Calculations on the (100) CuIn2PS2 surface in I-4m2, no. 119 (4.0 Å thin film) with PBEsol yield an ionisation energy of 5.07 eV.
With revPBE, we obtain for the (010) surface of GeSi3 in Imm2 (19.2 Å film, hydrogen-capped) an ionisation energy of 4.38 eV.
With PBE, we obtain for the (110) YScN2 surface in P4/mmm, no. 123 (7.1 Å thin film) an ionisation energy of 3.15 eV.
Calculations on the (010) surface of InGaS3 in Cm (3.8 Å film) with HSE06@PBE yield an ionisation energy of 6.93 eV.
With PBE, we obtain for the (11-20) surface of Al5P4As in R3m (5.9 Å film) an ionisation energy of 5.50 eV.
Calculations on the (10-10) wurtzite ZnTe surface (14.8 Å thin film) with HSE06@PBE yield an ionisation energy of 5.59 eV. Measurements on ZnTe (cubic) find an ionisation energy of 5.76 eV (298 K, photoelectric threshold).
With rev-vdW-DF2, we obtain for a 2D sheet of PbGePBr in Pmn21, no. 31 (2L) an ionisation energy of 5.40 eV.
Calculations on a slab model of the (11-20) surface of ordered In0.5Ga0.5N (ca. 8 Å thick, in the ordered crystal's own setting, outermost In sites occupied by Sb) with PBEsol yield an ionisation energy of 5.03 eV.
Calculations on a 2D sheet of beta-GaSe (1 ML) with PBE+D3(BJ) yield an ionisation energy of 5.86 eV. Measurements on GaSe (phase not stated) find an ionisation energy of 5.4 eV.
With PBE+D3(BJ), we obtain for the (10-10) Ga3AlIn2N6 surface in P31m, no. 157 (4.9 Å thin film) an ionisation energy of 5.13 eV.
With PBE, we obtain for the (11-20) ordered CdS0.4Se0.2Te0.4 surface in R3m, no. 160 (4.3 Å thin film) an ionisation energy of 5.45 eV.
Calculations on a 2D sheet of TiSe2 with PBE yield an ionisation energy of 6.16 eV.
Calculations on the (11-20) ordered Si0.5Ge0.5 surface in P3m1, no. 156 (7.9 Å thick hydrogen-passivated film) with rev-vdW-DF2 yield an ionisation energy of 4.78 eV.
With PBE0@PBE, we obtain for a 2D sheet of La2GeBr2 in R-3m, no. 166 (3L) an ionisation energy of 5.15 eV.
With PBEsol, we obtain for the (010) TiGeO4 surface in Cmmm, no. 65 (9.6 Å thin film) an ionisation energy of 7.47 eV.
With HSE06+D3(BJ), we obtain for the (10-10) ordered Mg0.5Zn0.5O surface in R-3m, no. 166 (5.2 Å thin film) an ionisation energy of 4.77 eV.
Calculations on the (001) BC8 C surface (8.9 Å thick hydrogen-passivated film) with PBEsol yield an ionisation energy of 3.42 eV.
Calculations on a 2D sheet of GeSb2SeTe3 in R3m, no. 160 (2L) with LDA (remark: doubtful: the k-points may have missed a band edge, or a crossing of bands) yield an ionisation energy of 3.84 eV.
With PBEsol, we obtain for the (11-20) ordered Ba0.5Sr0.5FI surface in R-3m, no. 166 (4.3 Å thin film) an ionisation energy of 5.76 eV.
Calculations on the (100) CdZn2S3 surface in I-4m2, no. 119 (5.9 Å thin film) with PBE yield an ionisation energy of 5.88 eV.
With PBEsol, we obtain for a 2D sheet of Bi4Sb2TeS8 an ionisation energy of 5.88 eV.
Calculations on the (001) CaF2 surface in Pnma, no. 62 (3.5 Å thin film) with PBEsol yield an ionisation energy of 9.09 eV. In the lab, CaF2 (Fm-3m) shows an ionisation energy of 11.96 eV (printed as work function, counted from valence band top).
Calculations on the (001) HfSe2 surface in P21/c, no. 14 (9.9 Å thin film) with r2SCAN yield an ionisation energy of 5.54 eV.
With PBEsol, we obtain for the (010) surface of CdZn3O4 in Cm (6.6 Å film) an ionisation energy of 6.01 eV.